{"formula": "Cs2ReCl6 (cesium hexachlororhenate)", "sg": "Fm-3m, No. 225", "xc": "r²SCAN", "total magnetic moment per atom [μB/atom]": 0.00}
{"formula": "L12 Pt3Al", "xc": "PBE", "volume [Å³/atom]": 15.1}
{"formula": "Li3FeZrN3", "sg": "R3m, No. 160", "xc": "r²SCAN", "computed band-gap energy [eV]": 0.00}
{"formula": "SrLu2PtO5", "sg": "P4/mbm, No. 127", "xc": "r2SCAN+rVV10", "total magnetic moment per atom [μB/atom]": 0.00}